Formula, Symmetry, System, Method, Remark, Result
"hydroxylated monoclinic HfO2(-111), with 2.3 terminal OH and 2.3 bridging OH per nm²", -, "F atom (bonded to Hf, and to Hf of the surface; one of 2 alike) of intact adsorbed HfF4, coverage 0.76 per nm²", r2SCAN ΔSCF on r2SCAN+rVV10 geometries, "its lab check passed, but had no case like this", fluorine 1s ionisation energy referred to the adsorbate-free surface's vacuum level after calibration against a single measured line 690.55 eV
Cu, #225, "N at an interstitial site, ground-state configuration, N adjacent to 6 Cu, N2 gas as the N reservoir", r2SCAN+rVV10 on rescaled r2SCAN geometries, the same calculation in r2SCAN missed its lab check on heats of solution, E_sol (no ZPE) 1.90 eV; solution energy including r2SCAN zero-point energy 1.92 eV
HBr adsorbed on the Si-terminated (112) surface of tetragonal WSi2, -, -, rev-vdW-DF2, -, change in zero-point energy upon adsorption 0.02 eV; net atoms-in-molecules (AIM) charge of the adsorbate -0.09 e; ΔΦ_ads at an area of 1.24 nm² per adsorbate 0.25 eV; highest harmonic wavenumber of the adsorbate 2046 cm^-1
non-crystalline In–Ga–Zn oxide with [In]:[Ga]:[Zn] = 2:1:1, -, "In atom (bonded to 5 O at 2.05 to 2.27 Å), pristine structure from quench run 1", r2SCAN with semicore states, "such values missed their lab check, which had only other elements; a learned potential made the glass", C_Q (e²qQ/h) of ¹¹⁵In -303 MHz
"Si(100)-(2×1), with one H on each dimer atom", -, "etch step (*Si)2(*SiH)SiF + HF(g) → (*Si)2SiF2 + *SiH2 (HF breaking the Si-Si dimer bond; biaxially strained by +2%), 1.23 nm² cell", HSE06-D3(BJ)//r2SCAN+rVV10, r2SCAN+rVV10 missed its lab check on barriers, E_act (adsorbed reactants → TS) 1.54 eV; barrier height relative to the separated reactants 1.20 eV; reverse barrier height 2.64 eV
Gd-doped wurtzite GaN with Gd on 16.7% of cation sites, -, "0 GPa, one Ga40Gd8N48 quasirandom supercell, spatially uniform +P to −P switching through P6_3/mmc", DFT-LDA, not checked against measurements, ferroelectric switching barrier 360.9 meV per formula unit; energy difference between the reversed and initial states at fixed dopant positions 4.2 meV per formula unit
clean Ru(0001), -, "Cl atom (bonded to Al, and to Ru of the surface) of intact adsorbed AlMe2Cl, areal coverage of 0.99 per square nanometer", r2SCAN+rVV10, "at best metastable, as a reacted form is lower", Cl-Al bond distance 2.23 Å; r(Cl_ads–Ru_surf) 2.54 Å; height above the topmost non-hydrogen atom of the adsorbate-free surface 2.5 Å
"(Al, Sb) co-doped anatase TiO2 (4 Al_Ti + 4 Sb_Ti in 8 f.u.)", -, "stress-free P2/c cell, most stable atomic arrangement found, axes from the ideal anatase unit cell (a ≤ b)", DFT-LDA, the same calculation in PBEsol on the r2SCAN+rVV10 structure missed its lab check, aa component of the electronic dielectric tensor 3.61; bb component of the electronic dielectric tensor 3.61; clamped-ion dielectric constant in the c direction 3.76
pristine (0001) facet of α-phase Al2O3, -, "surface Al atom (bonded to 3 O, and to N of the adsorbate; 0.6 Å above the adsorbate-free surface's top heavy atom; one of 2 alike) beside reacted SiMe2(NMe2)2 (split into C4H12NSi (on Al and O) and C2H6N (on Al)), areal coverage of 0.73 per square nanometer", HSE06 ΔSCF on r2SCAN+rVV10 geometries, "its lab check passed, but had no case like this; its calibration, in a metal, may not carry over; other products may be lower", aluminum 2p3/2 ionisation energy referred to the adsorbate-free surface's vacuum level after calibration against a single measured line 77.82 eV
gaseous GeH3I, -, name: iodogermane, r2SCAN-D4//ωB97X-D3(BJ), "not checked against measurements; probably a little low, as the bonds to iodine come out too short", vertical electron detachment energy of the anion 2.14 eV
Sc-doped wurtzite AlN with Sc on 33.3% of cation sites, -, "0 GPa, Al32Sc16N48 quasirandom supercell, single configuration", r2SCAN+rVV10, the same calculation in HSE06 missed its lab check, calculated bandgap (counting any defect levels) 3.7 eV
"amorphous MoO3 with 4.1 OH per nm² (a model of molybdenum's native oxide), carrying the product of O-H* + MoO2Cl2 → O-MoO2Cl* + HCl", -, "H2 adsorbed, 1.46 nm² surface unit cell", HSE06-D3(BJ)//r2SCAN+rVV10, not checked against measurements; one patch of a glass that a learned potential made; the precursor's own reaction is doubtful, molecular adsorption energy (negative if bound) -0.04 eV